| compound | symmetry | functional | remark | energy of mixing from InGaS2 and NaGaS2 in the I4/mcm structure [meV/atom] |
|---|---|---|---|---|
| tetragonal NaInGa2S4 | No. 87 | HISS | doubtful: the cell and its end members may not have kept one structure | 91.03 |